DFT results

Calculations on an In atom (neighbours O at 2.10, 2.12, 2.12 and 2.18 Å; H at 1.75 Å; nearest metal In at 3.22 Å; 1.75 Å from the defect) at interstitial H (charge -1; as H on metal; nearest metals In at 1.8 Å, In at 1.9 Å, Zn at 2.9 Å, In at 3.0 Å and Zn at 3.4 Å) in a-InZnO (In:Zn = 2:1) with HSE06 on r2SCAN geometries (remark: such values missed their lab check, which had only other elements; a learned potential made the glass; usually not the lowest form at this charge; the sign means little, as η is near 1) yield a quadrupole coupling C_Q of ¹¹⁵In of -285 MHz and a field-gradient asymmetry η of 0.93.
With binary-encounter-Bethe (BEB) theory on Hartree-Fock orbitals with an ωB97M-V threshold, we obtain for gaseous C(OH)2 (name: dihydroxocarbon) (remark: not checked against measurements) a peak total electron-impact ionization cross section of 5.18 Å² and an electron energy at the peak of the ionization cross section of 93 eV.